Calculated properties

With DFT (r2SCAN), we obtain for the calcium iridium platinum germanide Ca₂Ir₃PtGe₄ (P-4m2) an absorption of a small sphere in water (400 to 700 nm) of 23 μm²/μm³ and an absorption of a small sphere in water (700 to 1350 nm) of 4.5 μm²/μm³.
With DFT (r2SCAN), we obtain for Sc₈PtGa₂ intermetallic (C2/m) an absorption of a small sphere in water (400 to 700 nm) of 21 μm²/μm³ and an absorption of a small sphere in water (700 to 1350 nm) of 5.2 μm²/μm³.